We ran DFT (r2SCAN) on GeSiO4 (I-4) and found that its net magnetic moment is 0.00 μB/atom.
We ran DFT (r2SCAN) on trigonal CaZn4Se5 (11-21) (P3m1, #156) and found that its surface energy is 0.35 J/m2.
When orthorhombic Cu2ZnGeSe2S2 (Pmn2_1, #31) is calculated with r2SCANh, the static dielectric constant is 9.6.
We ran r2SCAN+rVV10 on ZnIn2GeAs4 (I-42m) and found that its lattice thermal conductivity along a at 300 K by the Boltzmann equation in r2SCAN is 13.49 W/(m K), its lattice thermal conductivity along b at 300 K by the Boltzmann equation in r2SCAN is 13.49 W/(m K), its lattice thermal conductivity along c at 300 K by the Boltzmann equation in r2SCAN is 13.09 W/(m K), its free path beyond which half of the heat is carried at 300 K by the Boltzmann equation in r2SCAN is 212.4 nm, its mean lattice thermal conductivity with one isotope of each element at 300 K by the Boltzmann equation in r2SCAN is 13.47 W/(m K) and its share of the heat-carrying phonons' scattering that is by four-phonon collisions at 300 K by the Boltzmann equation in r2SCAN is 11.0 %.
We ran r2SCAN+rVV10 on monoclinic Ge2SiAs3 (C2/m, #12) and found that its theoretical band gap is 0.77 eV.
We ran hybrid DFT (HSE06) on SrZrO3 (Cmcm) (remark: without LO-TO splitting) and found that its highest zone-center phonon frequency is 810 cm-1.
We ran r2SCANh, of the electrons alone, at long wavelengths on PrLuO3 (Pnma) and found that its birefringence is 0.065 and its refractive index is 2.029.
When tetragonal RuCu2Zn5 (I4/mmm, #139) is calculated with DFT (r2SCAN), the theoretical band gap is 0.00 eV.
When tetragonal Cu2MgSiS4 (I-42m, #121) is calculated with BSE on r2SCAN, the linear dichroism of the S K edge is 0.06 Mb and the depth of the S K edge's first peak under the conduction band by the Bethe-Salpeter equation is -0.8 eV.
We ran DFT (r2SCAN) on tetragonal PdTl2 (211) (I4/mcm, #140) and found that its work function is 3.79 eV.
We ran r2SCAN+U on DyVO3 (Pnma) and found that its shear modulus is 95 GPa and its Young's modulus is 246 GPa.
When monoclinic HfTi5C5 (C2/m, #12) is calculated with DFT (r2SCAN), the net magnetic moment is 0.00 μB/atom.
We ran r2SCAN+rVV10 on orthorhombic CsLaZnTe3 (011) (Cmcm, #63) and found that its surface energy is 0.39 J/m2.
We ran DFT (r2SCAN) on cubic Sr6SnO8 (Fm-3m, #225) and found that its lattice thermal conductivity in its best direction at 300 K by the Boltzmann equation in r2SCAN is 5.39 W/(m K).
When tetragonal CaNb4O6 (001) (P4/mmm, #123) is calculated with DFT (r2SCAN), the work function is 2.64 eV.
When orthorhombic CaAg10Al2 (Fmmm, #69) is calculated with phonons alone in PBEsol, at 300 K, the mean free path of electrons at 300 K is 15.6 nm.
When tetradymite Bi2Te2S is calculated with DFT (r2SCAN), the electronic permittivity is 17.08.
We ran r2SCAN+rVV10 on tetragonal ordered Hg0.5Zn0.5Te (I-42d, #122) and found that its density is 6.94 g/cm³, its energy above competing phases is 3 meV/atom and its cohesive energy is 2.20 eV/atom.
We ran hybrid DFT (HSE06) on ZrSi2O6 (C2/c) and found that its theoretical least direct gap is 6.96 eV, its density is 3.49 g/cm³ and its energy above competing phases is 48 meV/atom.
We ran DFT (r2SCAN) on tetragonal Sc2MoO6 (P4_2/mnm, #136) and found that its lattice thermal conductivity along a at 300 K by the Boltzmann equation in r2SCAN is 7.03 W/(m K), its lattice thermal conductivity along b at 300 K by the Boltzmann equation in r2SCAN is 7.03 W/(m K), its lattice thermal conductivity along c at 300 K by the Boltzmann equation in r2SCAN is 7.31 W/(m K), its free path beyond which half of the heat is carried at 300 K by the Boltzmann equation in r2SCAN is 14.6 nm, its mean lattice thermal conductivity with one isotope of each element at 300 K by the Boltzmann equation in r2SCAN is 7.19 W/(m K) and its share of the heat-carrying phonons' scattering that is by four-phonon collisions at 300 K by the Boltzmann equation in r2SCAN is 12.1 %.
When rhombohedral Mn12Ge5 (02-21) (R32, #155) is calculated with DFT (r2SCAN), the surface energy is 1.31 J/m2.
When tetragonal Bi2CdO2Se2 (P-4m2, #115) is calculated with r2SCAN+rVV10, the density is 8.30 g/cm³, the energy above competing phases is 16 meV/atom and the cohesive energy is 3.49 eV/atom.
We ran HSE06+D3 on chalcopyrite BeSiAs2 and found that its net magnetic moment is 0.00 μB/atom.
We ran r2SCAN, at 0 K, by one route on tetragonal CdBeS2 (I-42d, #122) and found that its spontaneous polarisation is 0 μC/cm².